According to HSE06 at r2SCAN's lattice, the Ti–P complex (Ti_Si–P_Si) in β-trisilicon tetranitride (P63/m) (charge -2, C1 symmetry) has a bond length P-N (the shortest at the defect) of 1.660 Å.